Computed values

When MnCu5Al2 (P4/mmm) is calculated with r2SCAN+SOC, the orbital contribution to the Mn magnetic moment with spins oriented along the c axis is 0.012 μ_B and the local orbital moment on Mn for spin quantisation along the a axis is 0.008 μ_B.
When Mg2NiCr3S8 (R-3m) is calculated with r2SCAN+SOC, the orbital contribution to the Cr magnetic moment with spins oriented along the c axis is -0.015 μ_B and the local orbital moment on Cr for spin quantisation along the a axis is -0.017 μ_B.